r2SCAN meta-GGA predicts that Lu2ZrH2O4 (I4/mmm) has an ε∞ (r2SCAN) of 4.82.
r2SCAN meta-GGA gives In3ICl2 (C2/m) an ε∞ (r2SCAN) of 7.20.
r2SCAN meta-GGA predicts that Na5(CN2)2(N3) (I4/mmm) has an ε∞ (r2SCAN) of 2.71.
r2SCAN meta-GGA predicts that Tl2ZnSe2 (P-4m2) has an ε∞ (r2SCAN) of 10.38.